DFT results

HSE06 gives TiTa5W6 (Immm) (remark: doubtful: it includes the strain energy of another functional's geometry) a formation energy per atom of -0.04 eV/atom. PET-OMAD-S (machine-learned potential) gives Zn4Ag2Ba3 (C2/m, monoclinic) a formation energy per atom of -0.19 eV/atom. r2SCAN gives Fe4PdPtB4 (P4/m) a formation energy per atom of -0.10 eV/atom. OFR2 predicts that Zr6NiGe2 (P-62m) (remark: doubtful: it includes the strain energy of another functional's geometry) has a formation energy per atom of -0.60 eV/atom. PBEsol predicts that Rh3MnTi4 (P4/mmm, tetragonal) has a formation energy per atom of -0.69 eV/atom. r2SCAN gives Rh8MoTa (Cmmm, orthorhombic) a formation energy per atom of -0.15 eV/atom. r²SCAN+D3(BJ) gives SiTeI (C2/m, monoclinic) a formation energy per atom of -0.33 eV/atom. r2SCAN predicts that cotunnite-type MnF2 (remark: not the ground state) has a formation energy per atom of -2.84 eV/atom. In experiments on MnF2 (P42/mnm), the formation enthalpy is -190 kcal/mol (298 K). PET-OMAD-S (machine-learned potential) predicts that Al2Ir3Mo (P4/mmm, tetragonal) has a formation energy per atom of -0.69 eV/atom. OFR2 gives Y5GaAl4 (P4/mmm) (remark: doubtful: it includes the strain energy of another functional's geometry) a formation energy per atom of -0.48 eV/atom. LDA predicts that RuCs4O4 (C2/m, monoclinic) (remark: doubtful: it includes the strain energy of another functional's geometry) has a formation energy per atom of -1.57 eV/atom. r²SCAN+rVV10 gives ZnAgY4 (P4/mmm, tetragonal) (remark: doubtful: it includes the strain energy of another functional's geometry) a formation energy per atom of -0.22 eV/atom.